{"formula": "InAlGaP3", "sg": "Cm", "xc": "GFN1-xTB (tight binding)", "ΔH_mix relative to InGa2P3 (C2/m) and InAl2P3 (C2/m) [meV/atom]": -31.11}